Calculated properties

## CaMg8Al4 [C2/m], neutral antisite Ca on the Mg sublattice (Ca_{Mg}) (14-fold site), 26-site supercell
HSE03 results
density of states N(E) averaged over approximately EF ± 0.4 eV: 0.372 states/eV per atom